Calculated properties

- CH2OH* on hfac-precovered Ir(211) (1.6 hfac/nm²), 1.82 nm² cell, hfac: hexafluoroacetylacetonate: rev-vdW-DF2 shortest interfacial C–Ir bond, adsorbate C to surface Ir 2.06 Å, shortest interfacial O–Ir bond, adsorbate O to surface Ir 2.19 Å, C–H bond length in the adsorbate 1.10 Å, C–O bond length in the adsorbate 1.49 Å, O–H bond length in the adsorbate 0.98 Å
- amorphous Ga2O3, O atom (bonded to 3 Ga at 1.85 to 1.92 Å), defect-free, quenched sample 5: HSE06 on r2SCAN geometries (remark: such values missed their lab check; a learned potential made the glass) ¹⁷O NMR quadrupolar coupling parameter C_Q 5.89 MHz
- Aurivillius-phase SrBi2Ta2O9 [Cmc2_1], Ag interstitial, using elemental reference phases for the atomic chemical potentials: HSE (remark: a lower state may be missing; not checked against measurements) formation energy with the Fermi level at midgap 1.81 eV, equilibrium charge state for a mid-gap Fermi level 1 e, ΔEf(q = +3) with the Fermi energy at the VBM -2.11 eV, ΔEf(q = +1) with the Fermi energy at the VBM -0.07 eV
- Ti substituting for Ni at the Σ5 (210)[001] symmetric tilt grain boundary in CsCl-type NiAl, one solute atom per 0.73 nm²: r²SCAN (remark: not checked against measurements) ΔE_seg for the lowest-energy segregation site, bulk NiAl substitutional reference (negative = attractive) -1.09 eV
- single Zn atom adsorbed on Si(111) with a monolayer of F (one atop each top-layer Si atom): HSE06//r2SCAN+rVV10 (remark: the same calculation in r2SCAN+rVV10 missed its lab check on barriers; an idealized termination) Ed (hopping, easiest direction) 0.006 eV
- initially bare α-quartz SiO2(0001), closed by siloxane bridges, after replacing 4.9 O per nm² by S, 1.44 nm² cell: rev-vdW-DF2//r2SCAN+rVV10 change in the vacuum level from the unmodified surface, with potentials aligned deep in the slab -0.03 eV
- In interstitial near the amorphous HfO2/amorphous In3GaZn2O8 interface, 0.5 Å past interface 1 into the amorphous HfO2, for q = +3 bound to 5 O, for q = +1 bound to 5 O + 1 Zn: HISS (remark: one site in one model; one charge is only metastable; includes a wider rearrangement of the stack; the defect moves or rebonds away from this site; the same calculation in HSE06 missed its lab check) thermodynamic charge-state transition energy (+3/+2) measured from the valence band top of amorphous In3GaZn2O8 3.91 eV
- the reaction Cu(acac)2(g) + O3(g) → Cu(s) + Hacac(g) + CH3C(O)CHO(g) + CH2CO(g) + O2(g), Hacac: acetylacetone (enol), acac: acetylacetonate: optB88-vdW//rev-vdW-DF2 (remark: this method missed its lab check, putting depositions too far uphill) electronic energy of reaction -1.39 eV, free energy change of the reaction at 200 °C, 1 bar of each gas -3.25 eV, free energy change of the reaction at 300 °C, 1 bar of each gas -3.60 eV, free energy change of the reaction at 400 °C, 1 bar of each gas -3.94 eV
- free-standing graphene with a divacancy and a single Cl atom: HSE06-D3(BJ) on r2SCAN+rVV10 geometries (remark: barely checked against measurements) binding energy Eb at the lowest-energy site (with respect to the isolated atom, positive for binding) 1.33 eV, E(adsorbed) − E(sheet) − ½E(Cl2), deepest site -0.01 eV, ΔE_trap at the deepest site (relative to a pristine-sheet adatom, negative if trapped) -0.65 eV
- bare GaN(10-10) surface, O atom (bonded to 2 O) of intact adsorbed O3, 1.01 nm⁻² coverage: HSE06 ΔSCF on r2SCAN+rVV10 geometries (remark: its lab check passed, but had no case like this; at best metastable, as a reacted form is lower; less sure, as electrons probably drifted into a level that the hole pulls down) binding energy Eb of the oxygen 1s level with respect to the vacuum level of the surface without adsorbates (calibrated to one measured line) 538.46 eV
- GaP, Os substituting for Ga, spin magnetic moments of 2 and 3 μB in charge states -1 and -2, respectively: HISS + one-dimensional multiphonon theory with HSE06 coupling (remark: the spin is unsure; such values missed their lab check badly, and real capture can be far faster) σn(T = 300 K) for direct multiphonon capture of an electron at a defect of charge -1 2.7e-17 cm²
- ordered In0.25Al0.75P [P-43m], Ir substituting for Al, chemically ordered alloy, growth conditions giving the lowest formation energy, Δμ(Ir) = -1.21 eV, Δμ(Al) = -0.86 eV with respect to elemental Ir and Al: r2SCAN with HSE06 band edges (remark: not checked against measurements) ΔEf(q = +3) with the Fermi energy at the VBM 2.20 eV, ΔEf(q = +2) with the Fermi energy at the VBM 1.60 eV, ΔEf(q = +1) with the Fermi energy at the VBM 1.98 eV, ΔEf(q = 0) with the Fermi energy at the VBM 2.93 eV, ΔEf(q = -1) with the Fermi energy at the VBM 4.60 eV, ΔEf(q = -2) with the Fermi energy at the VBM 6.82 eV